crystal  space group  case  theory  remark  result
amorphous SiO2 surface at a coverage of 4.1 OH per nm²  -  N atom (in a molecule with no bond to the surface; bonded to 3 C; accepting an H bond from O) of intact adsorbed NMe3, at a coverage of 0.69/nm²  r2SCAN+rVV10  one small patch, and a learned potential made the glass; the surface is metastable, as it has a lower form; at best metastable, as a reacted form is lower  shortest N–C bond length 1.46 angstrom; N-C bond length (max) 1.47 angstrom; H···A hydrogen-bond length (accepted from O) 1.46 angstrom; height z (z = 0 at the top heavy atom of the adsorbate-free surface) 0.8 angstrom
copper dialuminide  No. 140  Mo diffusion by exchange with a vacancy, substitutional on the Al site, paired with V_Al  PBEsol on r2SCAN geometries  the same calculation in r2SCAN missed its lab check  Ea for diffusion at constant cv 0.84 eV